Relaxed structures from a DFT study of the etch step (*Ge)2SiCl2 + Cl2(g) → (*Ge)SiCl3 + *GeCl (Cl2 breaking the Si-Ge back bond; once the site has reacted with 1 Cl2) on Si0.5Ge0.5(100)-(2×1), with one Cl on each dimer atom

They can include metastable forms, forms that only their symmetry keeps from distorting, and reference structures, such as a clean host or a free molecule. Many lattices were held, and may come from another functional. Learned potentials proposed many of the starting structures, and made any amorphous part.

A slab (12 Cl, 28 Ge, 16 H and 28 Si atoms), relaxed in r2SCAN+rVV10 with the first 32 atoms held:
84
Lattice="11.0667 0 0 0 11.0667 0 0 0 27.5" pbc="T T F"
H 3.596 0.844 6.008
H 9.13 0.837 6.005
H 4.705 1.918 6.013
H 10.255 1.961 6.027
H 0.814 3.578 6.035
H 6.37 3.603 6.013
H 1.926 4.693 6.019
H 7.489 4.716 6.039
H 9.122 6.337 6.039
H 3.593 6.367 6
H 4.722 7.495 6.027
H 10.248 7.492 6.04
H 0.82 9.111 6.042
H 6.348 9.117 6.04
H 1.931 10.231 6.012
H 7.464 10.232 6.009
Ge 2.767 0 6.954
Ge 8.3 0 6.954
Si 0 2.767 6.954
Ge 5.533 2.767 6.954
Ge 2.767 5.533 6.954
Si 8.3 5.533 6.954
Si 0 8.3 6.954
Si 5.533 8.3 6.954
Si 1.383 1.383 8.337
Ge 6.917 1.383 8.337
Si 4.15 4.15 8.337
Ge 9.683 4.15 8.337
Si 1.383 6.917 8.337
Si 6.917 6.917 8.337
Ge 4.15 9.683 8.337
Ge 9.683 9.683 8.337
Ge 0.019 0.016 9.747
Si 2.725 2.808 9.665
Si 0.058 5.519 9.697
Ge 5.53 5.539 9.743
Si 8.253 8.29 9.68
Si 5.546 11.044 9.711
Ge 8.312 2.773 9.763
Ge 2.756 8.279 9.761
Ge 4.109 1.379 10.983
Ge 9.662 6.895 10.99
Si 9.72 1.414 11.119
Si 1.388 4.149 11.119
Si 6.936 4.174 11.1
Si 1.402 9.691 11.107
Ge 6.888 9.637 11.154
Ge 4.159 6.923 11.27
Ge 5.479 2.807 12.382
Si 8.358 5.498 12.41
Ge 10.976 8.353 12.411
Si 2.819 11.024 12.401
Ge 8.289 0.084 12.49
Si 0.077 2.702 12.461
Ge 2.661 5.544 12.677
Si 5.587 8.27 12.71
Si 1.493 1.327 13.776
Ge 9.687 4.031 13.8
Si 9.752 9.864 13.809
Ge 6.759 1.373 13.875
Si 7.101 6.791 13.909
Si 4.099 9.712 13.926
Ge 4.216 4.16 13.999
Ge 1.121 7.001 14.021
Ge 3.294 2.191 15.127
Ge 7.762 3.188 15.101
Si 0.475 10.741 15.064
Si 4.98 0.441 15.16
Si 6.127 5.045 15.173
Ge 8.519 8.362 15.162
Ge 2.16 8.916 15.153
Si 10.848 5.436 15.309
Cl 1.325 4.707 16.412
Cl 6.917 8.975 16.462
Cl 9.32 5.508 16.721
Cl 10.158 8.362 16.684
Cl 11.051 0.48 16.877
Cl 8.152 2.456 17.106
Cl 5.672 5.514 17.108
Cl 5.307 0.299 17.173
Cl 2.707 8.488 17.207
Cl 2.915 2.341 17.269
Cl 3.098 5.27 19.52
Cl 4.177 6.842 20.084

A slab (12 Cl, 28 Ge, 16 H and 28 Si atoms), relaxed in r2SCAN+rVV10 with the first 32 atoms held:
84
Lattice="11.0667 0 0 0 11.0667 0 0 0 27.5" pbc="T T F"
H 3.596 0.844 6.008
H 9.13 0.837 6.005
H 4.705 1.918 6.013
H 10.255 1.961 6.027
H 0.814 3.578 6.035
H 6.37 3.603 6.013
H 1.926 4.693 6.019
H 7.489 4.716 6.039
H 9.122 6.337 6.039
H 3.593 6.367 6
H 4.722 7.495 6.027
H 10.248 7.492 6.04
H 0.82 9.111 6.042
H 6.348 9.117 6.04
H 1.931 10.231 6.012
H 7.464 10.232 6.009
Ge 2.767 0 6.954
Ge 8.3 0 6.954
Si 0 2.767 6.954
Ge 5.533 2.767 6.954
Ge 2.767 5.533 6.954
Si 8.3 5.533 6.954
Si 0 8.3 6.954
Si 5.533 8.3 6.954
Si 1.383 1.383 8.337
Ge 6.917 1.383 8.337
Si 4.15 4.15 8.337
Ge 9.683 4.15 8.337
Si 1.383 6.917 8.337
Si 6.917 6.917 8.337
Ge 4.15 9.683 8.337
Ge 9.683 9.683 8.337
Ge 11.065 0.054 9.747
Si 2.707 2.805 9.664
Si 0.055 5.498 9.709
Ge 5.574 5.508 9.736
Ge 2.749 8.284 9.741
Si 8.262 8.28 9.679
Si 5.535 11.049 9.713
Ge 8.33 2.77 9.783
Ge 4.08 1.38 10.984
Ge 9.652 6.863 11.003
Si 1.329 4.079 11.146
Si 1.394 9.724 11.06
Ge 6.909 9.651 11.133
Si 9.734 1.443 11.187
Si 6.99 4.176 11.151
Ge 4.164 6.899 11.187
Ge 10.976 8.368 12.339
Ge 5.5 2.776 12.355
Si 2.747 11.057 12.409
Ge 8.315 0.071 12.519
Si 8.375 5.531 12.529
Ge 2.731 5.429 12.57
Si 5.549 8.272 12.599
Si 0.027 2.713 12.655
Ge 1.494 7.186 13.714
Si 4.117 9.723 13.778
Si 9.766 9.802 13.824
Si 1.442 1.261 13.947
Ge 6.774 1.372 13.871
Si 6.936 6.814 13.879
Ge 4.211 4.083 13.963
Ge 9.665 4.114 14.07
Si 5.011 0.356 15.093
Ge 8.469 8.242 15.062
Si 0.534 10.489 15.128
Ge 3.343 2.133 15.162
Ge 7.613 3.225 15.16
Si 6.003 5.084 15.191
Ge 2.37 8.876 15.185
Cl 10.402 7.221 15.589
Si 10.755 4.448 16.203
Cl 1.591 5.208 16.221
Cl 10.983 2.465 16.626
Cl 7.798 8.743 17.025
Cl 5.304 10.856 17.019
Cl 5.495 5.622 17.073
Cl 0.01 10.528 17.107
Cl 7.646 2.479 17.193
Cl 2.874 8.083 17.164
Cl 3.189 2.482 17.284
Cl 9.658 5.14 17.761
Cl 3.235 6.56 19.24

A slab (12 Cl, 28 Ge, 16 H and 28 Si atoms), relaxed in r2SCAN+rVV10 with the first 32 atoms held:
84
Lattice="11.0667 0 0 0 11.0667 0 0 0 27.5" pbc="T T F"
H 3.596 0.844 6.008
H 9.13 0.837 6.005
H 4.705 1.918 6.013
H 10.255 1.961 6.027
H 0.814 3.578 6.035
H 6.37 3.603 6.013
H 1.926 4.693 6.019
H 7.489 4.716 6.039
H 9.122 6.337 6.039
H 3.593 6.367 6
H 4.722 7.495 6.027
H 10.248 7.492 6.04
H 0.82 9.111 6.042
H 6.348 9.117 6.04
H 1.931 10.231 6.012
H 7.464 10.232 6.009
Ge 2.767 0 6.954
Ge 8.3 0 6.954
Si 0 2.767 6.954
Ge 5.533 2.767 6.954
Ge 2.767 5.533 6.954
Si 8.3 5.533 6.954
Si 0 8.3 6.954
Si 5.533 8.3 6.954
Si 1.383 1.383 8.337
Ge 6.917 1.383 8.337
Si 4.15 4.15 8.337
Ge 9.683 4.15 8.337
Si 1.383 6.917 8.337
Si 6.917 6.917 8.337
Ge 4.15 9.683 8.337
Ge 9.683 9.683 8.337
Ge 0.027 0.006 9.75
Si 2.723 2.81 9.665
Si 0.058 5.521 9.703
Ge 5.519 5.544 9.731
Si 8.259 8.289 9.68
Si 5.547 11.041 9.71
Ge 8.318 2.768 9.759
Ge 2.751 8.28 9.768
Ge 4.103 1.374 10.976
Ge 9.669 6.905 11.004
Si 9.736 1.413 11.115
Si 1.389 4.15 11.125
Si 6.924 4.174 11.067
Si 1.394 9.68 11.132
Ge 6.889 9.63 11.152
Ge 4.154 6.918 11.272
Ge 5.483 2.808 12.354
Si 8.321 5.506 12.375
Si 2.818 11.027 12.406
Ge 8.306 0.077 12.473
Si 0.082 2.703 12.47
Ge 10.976 8.342 12.471
Ge 2.665 5.538 12.69
Si 5.588 8.259 12.706
Ge 9.635 4.041 13.736
Si 1.507 1.334 13.799
Ge 6.77 1.373 13.83
Si 9.737 9.879 13.85
Si 7.095 6.781 13.912
Si 4.108 9.705 13.917
Ge 4.233 4.142 13.982
Ge 1.134 6.968 14.083
Si 5.024 0.426 15.133
Ge 3.343 2.174 15.132
Ge 7.762 3.176 15.081
Si 0.484 10.749 15.084
Si 6.125 5.028 15.178
Ge 8.498 8.355 15.182
Ge 2.169 8.927 15.156
Si 10.802 5.373 15.277
Cl 1.174 4.29 16.208
Cl 6.866 8.788 16.525
Cl 9.351 5.517 16.749
Cl 10.146 8.381 16.691
Cl 0.112 0.458 16.936
Cl 8.279 2.423 17.047
Cl 5.47 0.313 17.12
Cl 5.623 5.453 17.114
Cl 2.783 8.661 17.234
Cl 3.084 2.376 17.29
Cl 1.394 6.503 18.879
Cl 0.555 4.951 19.82

A slab (12 Cl, 28 Ge, 16 H and 28 Si atoms), relaxed in r2SCAN+rVV10 with the first 32 atoms held:
84
Lattice="11.0667 0 0 0 11.0667 0 0 0 27.5" pbc="T T F"
H 3.596 0.844 6.008
H 9.13 0.837 6.005
H 4.705 1.918 6.013
H 10.255 1.961 6.027
H 0.814 3.578 6.035
H 6.37 3.603 6.013
H 1.926 4.693 6.019
H 7.489 4.716 6.039
H 9.122 6.337 6.039
H 3.593 6.367 6
H 4.722 7.495 6.027
H 10.248 7.492 6.04
H 0.82 9.111 6.042
H 6.348 9.117 6.04
H 1.931 10.231 6.012
H 7.464 10.232 6.009
Ge 2.767 0 6.954
Ge 8.3 0 6.954
Si 0 2.767 6.954
Ge 5.533 2.767 6.954
Ge 2.767 5.533 6.954
Si 8.3 5.533 6.954
Si 0 8.3 6.954
Si 5.533 8.3 6.954
Si 1.383 1.383 8.337
Ge 6.917 1.383 8.337
Si 4.15 4.15 8.337
Ge 9.683 4.15 8.337
Si 1.383 6.917 8.337
Si 6.917 6.917 8.337
Ge 4.15 9.683 8.337
Ge 9.683 9.683 8.337
Si 2.723 2.811 9.664
Si 0.058 5.522 9.704
Ge 5.519 5.544 9.731
Si 8.259 8.29 9.68
Si 5.546 11.043 9.71
Ge 0.027 0.006 9.751
Ge 8.318 2.77 9.761
Ge 2.752 8.28 9.768
Ge 4.104 1.377 10.977
Ge 9.669 6.906 11.004
Si 9.738 1.415 11.116
Si 1.39 4.15 11.124
Si 6.924 4.176 11.069
Si 1.392 9.678 11.136
Ge 6.891 9.633 11.151
Ge 4.155 6.918 11.272
Ge 5.483 2.81 12.357
Si 8.32 5.509 12.376
Si 2.818 11.03 12.405
Ge 8.308 0.08 12.474
Si 0.085 2.706 12.472
Ge 10.975 8.338 12.477
Ge 2.666 5.536 12.689
Si 5.591 8.261 12.704
Ge 9.637 4.046 13.735
Si 1.511 1.337 13.803
Ge 6.773 1.378 13.831
Si 7.098 6.788 13.916
Si 4.111 9.706 13.909
Si 9.739 9.883 13.853
Ge 4.234 4.146 13.988
Ge 1.136 6.961 14.088
Si 5.026 0.424 15.129
Ge 3.349 2.176 15.135
Ge 7.766 3.18 15.079
Ge 2.177 8.925 15.148
Si 0.491 10.748 15.086
Si 6.129 5.033 15.18
Ge 8.504 8.359 15.192
Si 10.798 5.37 15.283
Cl 1.143 4.261 16.225
Cl 6.898 8.783 16.564
Cl 9.332 5.534 16.741
Cl 10.179 8.383 16.678
Cl 0.125 0.461 16.937
Cl 8.281 2.422 17.043
Cl 5.457 0.291 17.117
Cl 5.646 5.454 17.122
Cl 2.802 8.636 17.22
Cl 3.111 2.399 17.293
Cl 1.382 6.518 18.86
Cl 0.521 4.989 19.82

A slab (12 Cl, 28 Ge, 16 H and 28 Si atoms), relaxed in r2SCAN+rVV10 with the first 32 atoms held:
84
Lattice="11.0667 0 0 0 11.0667 0 0 0 27.5" pbc="T T F"
H 3.596 0.844 6.008
H 9.13 0.837 6.006
H 4.704 1.918 6.013
H 10.255 1.961 6.027
H 0.814 3.578 6.035
H 6.37 3.603 6.013
H 1.926 4.693 6.019
H 7.489 4.716 6.039
H 9.122 6.337 6.039
H 3.593 6.368 6
H 4.722 7.494 6.027
H 10.248 7.492 6.04
H 0.82 9.111 6.042
H 6.348 9.117 6.04
H 1.931 10.231 6.012
H 7.464 10.232 6.009
Ge 2.767 0 6.954
Ge 8.3 0 6.954
Si 0 2.767 6.954
Ge 5.533 2.767 6.954
Ge 2.767 5.533 6.954
Si 8.3 5.533 6.954
Si 0 8.3 6.954
Si 5.533 8.3 6.954
Si 1.383 1.383 8.337
Ge 6.917 1.383 8.337
Si 4.15 4.15 8.337
Ge 9.683 4.15 8.337
Si 1.383 6.917 8.337
Si 6.917 6.917 8.337
Ge 4.15 9.683 8.337
Ge 9.683 9.683 8.337
Si 2.714 2.841 9.668
Si 0.056 5.525 9.702
Ge 2.73 8.278 9.737
Si 8.272 8.3 9.688
Ge 0.036 11.035 9.749
Si 5.545 11.06 9.707
Ge 8.312 2.755 9.768
Ge 5.529 5.542 9.752
Ge 4.124 1.431 10.964
Ge 9.723 6.945 11.02
Si 9.684 1.316 11.093
Si 1.367 4.17 11.145
Si 6.983 4.203 11.109
Si 1.413 9.65 11.149
Ge 6.888 9.648 11.142
Ge 4.063 6.9 11.231
Si 2.812 0.015 12.35
Si 0.019 2.648 12.354
Ge 5.522 2.838 12.378
Si 8.357 5.618 12.418
Ge 0.022 8.254 12.569
Si 5.451 8.317 12.567
Ge 8.325 11.056 12.582
Ge 2.638 5.558 12.766
Si 1.418 1.317 13.716
Ge 9.596 3.946 13.686
Si 6.854 6.859 13.757
Si 4.157 9.852 13.838
Ge 6.802 1.405 13.877
Si 9.792 9.705 13.929
Ge 4.201 4.143 13.995
Ge 1.301 7.019 14.347
Si 5.003 0.551 15.143
Ge 3.209 2.196 15.057
Ge 7.73 3.271 15.093
Si 6.087 5.091 15.136
Ge 8.314 8.195 15.063
Si 0.479 10.743 15.095
Cl 0.231 4.057 15.153
Ge 2.333 9.115 15.154
Cl 9.169 6.384 16.01
Si 0.813 6.384 16.734
Cl 7.333 9.16 16.709
Cl 10.934 0.416 16.897
Cl 2.824 5.991 16.968
Cl 5.528 0.642 17.12
Cl 2.637 2.55 17.114
Cl 8.402 2.902 17.105
Cl 5.932 5.61 17.106
Cl 3.3 9.26 17.108
Cl 0.294 8.204 17.558
Cl 0.029 5.089 18.123
